First-principles data

| Formula | Space group | Theory | Result |
|---|---|---|---|
| tetragonal Cr3GaN | P-4m2 | r²SCAN | shortest Cr–N bond length 1.98 Å; shortest Cr–Ga bond length 2.66 Å |
| rhombohedral Zr2PtZn16 | R3m | r²SCAN | closest Zn–Zn contact distance 2.46 Å; shortest Pt–Zn bond length 2.63 Å; shortest Zr–Pt bond length 2.96 Å; shortest Zr–Zn bond length 2.97 Å |
| cubic WSI | F-43m | r²SCAN | shortest W–S bond length 2.37 Å; shortest W–I bond length 2.96 Å |
| tetragonal Ag2MnInSe4 | I-4 | r²SCAN+rVV10 | shortest Mn–Se bond length 2.46 Å; shortest In–Se bond length 2.59 Å; shortest Ag–Se bond length 2.61 Å |